Computed values

Crystal & Space group & Theory & Result \\
\hline
β-NiZn & Pm$\bar{3}$m & PBEsol & mean density of states in a window of roughly ±0.2 eV centred on E$_{F}$ 0.575 states/eV per atom; Fermi-surface average of v$_{F}$ 4.550 10⁵ m/s \\
SrHfSb$_{6}$ & Cm & PBE & mean density of states in a window of roughly ±0.2 eV centred on E$_{F}$ 0.476 states/eV per atom \\